Simulation summary

tetragonal intermetallic MnCu₂Zn (P4/mmm, #123); PBEsol+DMFT; calculated Eg: 0.0 eV
PbCdSTe (R3m), -3% biaxial strain in the (0001) plane; optB86b-vdW; calculated Eg: 0.0 eV
C7H8N4Te (P21), -1% biaxial strain in the (010) plane; HSE06+D3; calculated Eg: 2.4 eV
monoclinic Cd₅HgSe₃Te₃ (Pm, #6); HSE06 hybrid DFT; calculated Eg: 0.8 eV
monoclinic Sc₄N₂Se₃ (C2/m, #12); HSE06 hybrid DFT; calculated Eg: 2.3 eV
NbCo3Al2 (P4/mmm); HSE06 hybrid DFT; calculated Eg: 0.0 eV
orthorhombic cadmium lead zinc oxide (CdPb₃Zn₂O₆) (Cmm2, #35), cell parameters taken from CdSn₃Zn₂O₆; evGW@r²SCAN; calculated Eg: 1.0 eV
Ti3Pd2NiGa2Al (Amm2); DFT (PBEsol); calculated Eg: 0.0 eV
C6Br2N4S2 (P21/c), at 6 GPa; r²SCAN+SOC; calculated Eg: 0.8 eV
Co8P8Te5Se3 (P1), -3% biaxial strain in the (001) plane, other dimensions held; HSE06 hybrid DFT; calculated Eg: 1.1 eV
orthorhombic PdPt₂LaCa₂Ge₃ (Amm2, #38), cell parameters taken from Ca₂LaPt₂PdSn₃; vdW-DF-cx; calculated Eg: 0.0 eV
Li2MnCl4 (I-4); evGW0@r²SCAN; calculated Eg: 7.2 eV